Simulation summary

Cu₂InGaO₄ (P2/m, no. 10); MACE-MPA-0+D3(BJ) (machine-learned potential); lowest optical phonon at the zone centre (negative if imaginary) 77.60 cm⁻¹
SnO₂, nanosheet; PBE; electron affinity 6.36 eV
TiWO₅ (Pm, no. 6); PBEsol; density of states within about 0.2 eV of the Fermi level 0.088 states/eV per atom
SnPt₂S₆ (P-3m1, no. 164); PBE+D3(BJ); lowest optical phonon at the zone centre (negative if imaginary) 30.20 cm⁻¹